Simulation summary

The band of the N-H stretch of weakly hydrogen-bonded NH2 bonded to Hf and Si (one mode per cell) at the reacting site before the step N-HfCl3* + NH3 → N-HfCl2(NH2)* + HCl (earlier: HfCl4 binds at N-H and loses Cl as HCl) on β-Si3N4(0001) with 6.0 NH2 and 6.0 NH per nm² (1.5 nm² cell) was studied in DFT (PBEsol) (remark: not checked against measurements), where its infrared intensity (per cell, field normal to the surface) equals 43 km/mol.
The band of the Si-Cl stretch of Cl bonded to Si (mixed with the motion of the slab's own bonds; one mode per cell) at the reacting site after the step SiHCl3(g) → SiHCl2* + Cl* (at two bonded surface atoms (bare Si and bare Si)) on H-terminated Si(110) (apart from the reaction site) (simulation cell of 1.3 nm²) was studied in DFT (PBEsol) (remark: not checked against measurements; the product may have lower forms; rough, from few k-points), where its infrared intensity (per cell, summed over both in-plane directions) equals 80 km/mol.
The band of the C-H stretch of CH3 bonded to C (one mode per cell) at the reacting site before the step O-H* + O-Hf(NEtMe)3* → (O)2Hf(NEtMe)2* + HNEtMe (earlier: Hf(NEtMe)4 binds at O-H and loses NEtMe as HNEtMe) on amorphous SiO2 with 4.1 OH per nm² (1.5 nm² cell) was studied in DFT (PBEsol) (remark: not checked against measurements; one small patch, and a learned potential made the glass), where its infrared intensity (per cell, field normal to the surface) equals 0.2 km/mol.
The band of the skeletal bend at CH bonded to two C (mixed with the C-C stretch of CH bonded to two C; bend of CH bonded to two C; the highest in wavenumber of 3 such; one mode per cell) at the reacting site after the step OH* + aniline → NHPh* + H2O on hydroxylated monoclinic HfO2(-111), with 2.3 terminal OH and 2.3 bridging OH per nm² (1.3 nm² cell) was studied in rev-vdW-DF2 (remark: not checked against measurements; the product may have lower forms), where its infrared intensity (per cell, field normal to the surface) equals 1.9 km/mol.